{"compound": "VPtPdCu", "space_group": "F-43m", "method": "DFT (r2SCAN)", "formation energy [eV per atom]": -0.2}
{"compound": "tetragonal AlB4N5", "space_group": "I-4m2", "method": "hybrid DFT (HSE06)", "formation energy [eV per atom]": -1.2}
{"compound": "orthorhombic CsRbAgBi", "space_group": "Amm2", "method": "DFT-PBEsol", "formation energy [eV per atom]": -0.3}
{"compound": "monoclinic K2SrCd2Te4", "space_group": "C2/m", "method": "mBEEF", "remark": "doubtful: it includes the strain energy of another functional's geometry", "formation energy [eV per atom]": -1.1}
{"compound": "orthorhombic BaMg5Hg2", "space_group": "Immm", "method": "DFT-PBEsol", "formation energy [eV per atom]": -0.3}
{"compound": "orthorhombic ordered ZnSn0.5Ge0.5As2", "space_group": "Ama2", "method": "DFT-PBEsol", "formation energy [eV per atom]": -0.1}
{"compound": "hexagonal AgMnS2", "space_group": "P63/mmc", "method": "DFT (LDA)", "remark": "doubtful: it includes the strain energy of another functional's geometry", "formation energy [eV per atom]": -0.5}
{"compound": "TiNi2Si6", "space_group": "P-3m1", "method": "DFT (r2SCAN)", "formation energy [eV per atom]": -0.3}